Computed values

Q: What does DFT-LDA give for hexagonal zinc(II) sulfide (wurtzite-type initial configuration) (remark: doubtful: it includes the strain energy of another functional's geometry)?
A: The relative total energy (P63mc phase taken as zero) is 1.37 meV per atom.

Q: What does PET-OMat-S (machine-learned potential) give for carborundum (P-6m2)?
A: The relative total energy (P63mc phase taken as zero) is 1317 meV per atom.

Task: estimate the r2SCAN meta-GGA result for tin monocarbide (P3m1).
Answer: relative total energy (P63mc phase taken as zero) 0.19 meV per atom

Task: estimate the DFT (PBE) result for B4 magnesium sulphide (wurtzite-type initial configuration) (remark: doubtful: it includes the strain energy of another functional's geometry).
Answer: relative total energy (P63mc phase taken as zero) -6.71 meV per atom